Computed values

With r2SCAN+rVV10, we obtain for the ligand transfer O* + SOCl2 → O-SOCl* + Cl*, which hands Cl to a top Ni atom (originally bonded to 5 O) on bare NiO(100) surface (1.38 nm² supercell) (remark: the saddle covers only a later part of the step; the saddle may be that of another motion) a Bader charge of the reacting Ni atom at the transition state of 1.24 e, a Bader charge of the reacting O atom at the transition state of -1.34 e, a Bader charge of the reacting S atom at the transition state of 2.20 e and a Bader charge of the reacting Cl atom at the transition state of -0.67 e.